Calculated properties

With RPA@r²SCAN, we obtain for SrNa2SeS (C2/m) (remark: doubtful: it includes the strain energy of another functional's geometry) an enthalpy of mixing ΔH_mix from the P-3m1 end members SrNa2S2 and SrNa2Se2 of 6.116 meV per atom.

With RPA@r²SCAN, we obtain for Na4 S3 Se1 Sr2 (Cm) (remark: doubtful: it includes the strain energy of another functional's geometry) an enthalpy of mixing ΔH_mix from the P-3m1 end members SrNa2S2 and SrNa2Se2 of 0.875 meV per atom.